Simulation summary

crystal & space group & case & theory & remark & result & lab value \\
\hline
(1 0 0)-oriented Y2Au2Bi surface & P4/mbm & 3.9 Å slab & optB88-vdW & doubtful: it includes the strain energy of another functional's geometry & surface formation energy 1.0 J m-2 & - \\
LaSc2BiO6 & Pmm2 & Pb substitutional on Bi, on 1 of 4 sublattice sites & PET-OMat-S (machine-learned potential) & - & substitution energy 0.8 eV & - \\
(0 0 1)-oriented Mn2Pt6Ni surface & Fmmm & 11.6 Å slab & HSE & not the ground state; doubtful & work function φ 5.0 eV & - \\
LaRhSi2 & C2/c & K substituting for La, 1 in 8 & r²SCAN+SOC & - & density of states N(E) averaged over approximately E_F ± 0.4 eV 0.495 states/eV per atom & - \\
MgCu2SiSSe3 & Cm & Te substituting for S, 1 in 4 & SevenNet-l3i5+D3(BJ) (machine-learned potential) & - & substitution energy 1.4 eV & - \\
Fe2TlSe2 & I4/mmm & - & HSE & - & maximum spin magnetic moment on a single atom 3.272 Bohr magnetons & - \\
V8MoW3Ni4 & I4/mmm & - & r²SCAN+rVV10 & - & density of states N(E) averaged over approximately E_F ± 0.4 eV 1.139 states/eV per atom & - \\
Sr2AgGeSi2 & Fmmm & Al substitutional on Si, on 1 of 8 sublattice sites & rSCAN & doubtful: it includes the strain energy of another functional's geometry & substitution energy 0.4 eV & - \\
TiTaMn & - & (110) film, about 11 Å thick, with V for the outermost Mn & HSE & - & work function φ 5.0 eV & - \\
Ir3Ga2Al & P4/mmm & Sn substituting for Ga, 1 in 8 & HSE & - & substitution energy 1.5 eV & - \\
ordered GaP0.75As0.25 & P222_1 & neutral P-on-As antisite defect, 32 atoms per supercell & LDA & - & calculated largest energy gap near the Fermi level 1.274 eV; calculated highest occupied to lowest unoccupied eigenvalue gap 1.274 eV & GaP0.75As0.25 (alloy, F-43m): band gap 2.12 eV (300 K, indirect, single-crystal epitaxial film, optical measurement) \\
Nb3Te2 & I4/mmm & P substitutional on Te, on 1 of 10 sublattice sites & r²SCAN+D3(BJ) & - & substitution energy -0.3 eV & - \\
(1 0 0)-oriented Ca2SnS4 surface & Pbam & 14.1 Å slab & r²SCAN & - & ionisation energy 5.6 eV & - \\
BaZnIn6 & P4/mmm & neutral interstitial Ba, 32 atoms per supercell & r²SCAN+rVV10 & - & density of states N(E) averaged over approximately E_F ± 0.4 eV 0.304 states/eV per atom & - \\
Ni2MnFe & C2 & - & HSE & - & density of states N(E) averaged over approximately E_F ± 0.4 eV 0.288 states/eV per atom; spin polarisation near the Fermi level -21.78 %; maximum spin magnetic moment on a single atom 3.757 Bohr magnetons & - \\
(0 1 0)-oriented TiTaAl4 surface & Cmcm & 6.1 Å slab & HSE & - & work function φ 4.2 eV & - \\
LiSrCrF6 & P312 & neutral Sr interstitial, 27-atom cell & rev-vdW-DF2 & - & calculated largest energy gap near the Fermi level 0.790 eV; calculated highest occupied to lowest unoccupied eigenvalue gap 0.449 eV & - \\
LuPtSn & P-62m & - & HISS & - & calculated bandgap energy 0.0 eV & - \\
SrFeGa4 & Pmma & Ge substitutional on Ga (4-fold site), on 1 of 16 sublattice sites & GGA-PBEsol & - & density of states N(E) averaged over approximately E_F ± 0.4 eV 0.604 states/eV per atom; spin polarisation near the Fermi level -12.12 %; maximum spin magnetic moment on a single atom 0.558 Bohr magnetons & - \\
Sc2AgAl2 & P4/mbm & neutral interstitial Al, 30 atoms per supercell & HSE & - & density of states N(E) averaged over approximately E_F ± 0.4 eV 0.444 states/eV per atom & - \\
(11-20)-oriented In4PAsSb2 surface & P3m1 & 11.0 Å slab & r²SCAN+rVV10 & - & EA 4.0 eV & - \\
MgZnMo2N4 & P-3m1 & - & optB88-vdW & - & calculated largest energy gap near the Fermi level 0.717 eV; calculated highest occupied to lowest unoccupied eigenvalue gap 0.717 eV & - \\
orthorhombic BeSiN2 & Pna21 & B substituting for Si, 1 in 16 & HSE & - & calculated largest energy gap near the Fermi level 6.334 eV; calculated highest occupied to lowest unoccupied eigenvalue gap 0.000 eV & - \\
Ta2W2S3Se5 & P3m1 & - & r²SCAN+rVV10 & - & density of states N(E) averaged over approximately E_F ± 0.4 eV 0.329 states/eV per atom & - \\
ScHf5N5 & P-1 & O substitutional on N (site 2 of 3), on 1 of 15 sublattice sites & HSE & - & density of states N(E) averaged over approximately E_F ± 0.4 eV 0.264 states/eV per atom & - \\
Ba2SrCaTi4O12 & I4mm & - & r²SCAN & - & ρ 5.292 g/cm^3; average nearest-neighbor distance 2.079 Å; cell parameter a 5.566 Å; unit cell dimension c 15.91 Å; average distance from Sr to its 12 nearest neighbors 2.759 Å; average distance from Ca to its 12 nearest neighbors 2.752 Å & - \\
1T'-TaTe2 & - & La substitutional on Ta (site 2 of 2), 5.56% La-doped & r²SCAN+D3(BJ) & doubtful: the cells may differ in a second way, such as a distortion that only some of them made, so their differences needn't come from the stated change & density of states N(E) averaged over approximately E_F ± 0.4 eV 0.403 states/eV per atom & - \\
(0 0 1)-oriented CrNi2 surface & I4/mmm & 10.7 Å slab & GGA-PBEsol & - & density of states N(E) averaged over approximately E_F ± 0.2 eV 1.232 states/eV per atom & - \\
CaAuGa6 & P4/mmm & - & r²SCAN & - & cell parameter a 4.384 Å; unit cell dimension c 8.108 Å & - \\
Ru2PtGa4 & I4/mmm & Cu substituting for Pt, 1 in 4 & r²SCAN+rVV10 & - & substitution energy 1.0 eV & - \\
In2AlN2P & Imm2 & - & r²SCAN-L & - & calculated bandgap energy 0.0 eV & - \\
Ba2RhNi & R3m & (11-20) surface, 8.5 Å film & GGA-PBEsol & - & total magnetic moment per atom 0.0 μ_B/atom & - \\